Computed values

Ge3Si3C2 (#25), at a pressure of 6 GPa by SevenNet-0 (machine-learned potential) (remark: doubtful: it relaxed to a cell whose proportions differ from the given one's by over 8%) → cell volume per atom 15.0 Å³/atom